Computed values

Crystal; Case; Functional; Result
polar orthorhombic (Pca21) HfO2 with Gd on 12.5% of the cation sites and compensating vacancies on 3.12% of the O sites; clamped to the polar phase's (111) plane at -2% biaxial strain, in its own lowest orientation, one quasi-random Hf28Gd4O62 cell; r2SCAN+rVV10; "volume per cation site 33.45 Å³; mean in-plane stress (positive if tensile) -6.0 GPa"
germanium and cerium co-doped tetragonal-phase ZrO2 (P42/nmc), at 6.25% and 6.25% of cation sites, respectively; stress-free, one quasi-random Zr28Ge2Ce2O64 cell; r2SCAN+rVV10; volume per cation site 33.65 Å³
layered hexagonal (held flat) AlN with Zn on 8.33% of the cation sites and Ti on 8.33% of the cation sites; clamped to the wurtzite phase's (0001) plane at -3% biaxial strain, one quasi-random Al40Zn4Ti4N48 cell; r2SCAN+rVV10; "volume per cation site 18.71 Å³; c/a ratio 1.533; mean in-plane stress (positive if tensile) -53.2 GPa"
antipolar o-ZrO2 (Pbca) with 12.5% of cation sites occupied by Al and 6.25% by W; stress-free, one quasi-random Zr26Al4W2O64 cell; r2SCAN+rVV10; volume per cation site 32.59 Å³
sphalerite-structure Al0.67Sc0.33N:(Zn,Hf) with 2.08 at.% Zn and 2.08 at.% Hf relative to all cations; stress-free, one quasi-random Al30Sc16HfZnN48 cell; r2SCAN+rVV10; volume per cation site 23.50 Å³
polar o-ZrO2 co-doped on the cation sublattice with Al (3.12%) and V (3.12%); stress-free, one quasi-random Zr30AlVO64 cell, uniform polarization reversal through the tetragonal structure; r2SCAN+rVV10; "volume per cation site (at the transition state) 33.91 Å³; theoretical band gap (at the transition state) 2.52 eV"
ZnO in the flat-layer P6_3/mmc-type hexagonal structure (planarity imposed), with Na on 16.7% and In on 16.7% of cation sites; stress-free, one quasi-random Zn32Na8In8O48 cell; r2SCAN+rVV10; "volume per cation site 24.26 Å³; c/a ratio 1.263"
antipolar orthorhombic (Pbca) HfO2 doped with 12.5 cat.% Ti; clamped to the polar phase's (111) plane at +2% biaxial strain, in its own lowest orientation, one quasi-random Hf28Ti4O64 cell; r2SCAN+rVV10; "volume per cation site 33.09 Å³; mean in-plane stress (positive if tensile) 8.6 GPa"
layered hexagonal (held flat) GaN with Mg on 25% of the cation sites and Sn on 25% of the cation sites; stress-free, one quasi-random Ga24Mg12Sn12N48 cell; r2SCAN+rVV10; "volume per cation site 24.12 Å³; c/a ratio 1.327"
polar o-Hf0.5Zr0.5O2 co-doped on the cation sublattice with Sr (3.12%) and Ta (6.25%); stress-free, one quasi-random Zr15Hf14Ta2SrO64 cell, uniform polarization reversal with oxygen crossing the cation planes, through Pbcm; r2SCAN+rVV10; "volume per cation site (at the transition state) 32.95 Å³; theoretical band gap (at the transition state) 4.11 eV"
ZnO (wurtzite), Sn content 2.08% of cation sites, compensating cation vacancies 2.08% of cation sites; stress-free, one quasi-random Zn46SnO48 cell, uniform polarization reversal through the layered hexagonal structure; r2SCAN+rVV10; "volume per cation site (at the transition state) 22.53 Å³; c/a ratio (at the transition state) 1.312; theoretical band gap (at the transition state) 1.42 eV"
GaN in the flat-layer P6_3/mmc-type hexagonal structure (planarity imposed), with Zn on 8.33% and Hf on 8.33% of cation sites; clamped to the wurtzite phase's (0001) plane at 0% biaxial strain, one quasi-random Ga40Zn4Hf4N48 cell; r2SCAN+rVV10; "volume per cation site 22.48 Å³; c/a ratio 1.555; mean in-plane stress (positive if tensile) -17.7 GPa"
Sc-doped Pbcn HfO2 (6.25 cat.% Sc) with compensating O vacancies on 1.56% of O sites; clamped to the polar phase's (001) plane at 0% biaxial strain, in its own lowest orientation, one quasi-random Hf30Sc2O63 cell; r2SCAN+rVV10; "volume per cation site 36.54 Å³; mean in-plane stress (positive if tensile) 4.1 GPa"
Be/Sn co-substituted wurtzite AlN with cation-site fractions of 4.17% Be and 4.17% Sn; stress-free, one quasi-random Al44Be2Sn2N48 cell, uniform polarization reversal through the layered hexagonal structure; r2SCAN+rVV10; "volume per cation site (at the transition state) 19.69 Å³; c/a ratio (at the transition state) 1.287; theoretical band gap (at the transition state) 3.29 eV"
wurtzite GaN with Mg on 16.7% of the cation sites and Si on 16.7% of the cation sites; (0001) film at +2% biaxial strain, one quasi-random Ga32Mg8Si8N48 cell, uniform polarization reversal through the layered hexagonal structure; r2SCAN+rVV10; "volume per cation site (at the transition state) 21.33 Å³; c/a ratio (at the transition state) 1.464; theoretical band gap (at the transition state) 2.04 eV"
wurtzite GaN with 33.3% Lu on the cation sublattice; (0001) film at +2% biaxial strain, one quasi-random Ga32Lu16N48 cell; r2SCAN+rVV10; "volume per cation site 26.14 Å³; c/a ratio 1.503; mean internal parameter u 0.3976; mean in-plane stress (positive if tensile) 5.0 GPa"